First-principles data

Calculations on the C–Al complex (C_N–Al_B) in h-boron nitride [P6_3/mmc] (+1 charge state, lattice parameters fixed at experimental values) with DFT (r2SCAN) (remark: such values missed their lab check, which had only other elements) yield an initial-state B 1s core-level binding-energy shift relative to the perfect crystal, averaged over 2 atoms 2.2 Å from the defect center of 0.51 eV, an initial-state B 1s core-level binding-energy shift relative to the perfect crystal, averaged over 2 atoms 2.7 Å from the defect center of 0.54 eV, an initial-state B 1s core-level binding-energy shift relative to the perfect crystal, averaged over 2 atoms 3.0 Å from the defect center of 0.63 eV, a B 1s binding energy shift relative to defect-free bulk in the initial-state approximation (single atom 3.1 Å from the defect centre) of 1.53 eV and an initial-state B 1s core-level binding-energy shift relative to the perfect crystal, averaged over 2 atoms 3.4 Å from the defect center of 1.50 eV.